Simulation summary

At the GGA-PBEsol level, BaSrAlNbO₆ (I4/mmm, no. 139) (remark: doubtful: the cell and its end members may not have kept one structure) shows an energy of mixing from Sr2AlNbO6 and Ba2AlNbO6 in the P4/mmm structure of 4.834 meV/atom.